DFT results

Formula  System  Functional  Remark  Result
OSG network (SiCOH) of composition Si27C18O45H54 with 1.5 silicon atoms per CH3 group  reaction Si-CH3 + H2O → Si-OH + CH4 of one molecule with one Si-CH3 bond, TS at a single typical site (before reaction: bond length 1.84 Å, Si under attack with 3 O and 1 C neighbors, departing C with 3 H and 1 Si at 109°, 110° and 113° to the bond)  r²SCAN+rVV10  the glass is a bond-switching model  net Bader charge of the silicon atom under attack 3.19 e; Bader charge on the leaving C atom -0.64 e; atoms-in-molecules (AIM) net charge of the molecule's oxygen -1.39 e; partial charge (Bader) on the transferred H 0.55 e
[WO2(C2O4)(OH)(H2O)]⁻(aq)  distorted octahedral, singlet, ligand bound by 2 carboxyl O; ligand, in any protonation state: oxalate  B3LYP-D4/C-PCM with no outer waters  -  highest harmonic frequency 3825 1/cm
Mo(110) surface with an adatom  reaction Mo* + CO(g) → Mo(CO)* at the added Mo atom (originally bonded to 4 Mo), periodic surface cell, 1.75 nm² in area  RPBE//r²SCAN+rVV10  not checked against measurements  reaction energy for uptake of the ligand -1.62 eV
clean tungsten (110) surface  butylphosphonic acid adsorbed, 10 Pa gas pressure, 1.13 nm² cell  transition-state theory on rev-vdW-DF2//r²SCAN+rVV10  this method missed its lab check on desorption  log₁₀ of the equilibrium fractional surface coverage of the undissociated molecule at 250 °C, reactions excluded 0.0